Simulation summary

Crystal & Functional & Remark & Segregation energy relative to the same defect in bulk IrAl (negative = favourable) [eV] \\
\hline
diffusion of the interstitial O along the Σ3 (111)[1-10] symmetric tilt grain boundary in CsCl-type IrAl & r²SCAN & not checked against measurements & -2.54 \\